compound; space group; system; functional; remark; result
YAl₃N₄; #8; C interstitial, ordered alloy, at the chemical-potential limit that minimizes the defect formation energy, μ_C = 0 eV referenced to the element; r²SCAN with HSE06 band edges; "a lower state may be missing; not checked against measurements"; "defect formation energy at the valence band maximum (q = +2) -1.09 eV; defect formation energy at the valence band maximum (q = +1) 0.74 eV; defect formation energy at the valence band maximum (q = 0) 3.21 eV; defect formation energy at the valence band maximum (q = -1) 5.83 eV; defect formation energy at the valence band maximum (q = -2) 8.93 eV; defect formation energy E^f for a mid-gap Fermi level 2.60 eV"
an isolated pair of neutral He and Br atoms; -; lowest electronic state found, relative to the separate atoms; scalar-relativistic r²SCAN; not checked against measurements; "pair potential V(r) at r = 1.3 Å 5.940 eV; pair potential V(r) at r = 1.4 Å 4.217 eV; pair potential V(r) at r = 1.5 Å 2.992 eV; pair potential V(r) at r = 1.6 Å 2.119 eV; pair potential V(r) at r = 1.8 Å 1.056 eV; pair potential V(r) at r = 2 Å 0.518 eV"
perovskite BaSnO3; -; (001) film at -2% biaxial strain, space group I4/mcm, pseudocubic axes a ≤ b; PBEsol; not checked against measurements; "a-axis length 4.040 Å; b-axis length 4.040 Å; cell length c 4.195 Å; V/f.u. 68.46 Å3; mean angle subtended at a shared anion by adjacent octahedral cations 171.4 degrees"
reconstructed, initially clean β-Ga₂O₃(010) slab with 2 Cl substituted for each of 5.1 O atoms per nm²; -; periodic surface cell, 1.37 nm² in area; HSE06//r²SCAN+rVV10; a rebuilt layer, which a real surface needn't reach; change in vacuum level on surface modification, aligned to the potential in the slab interior 0.24 eV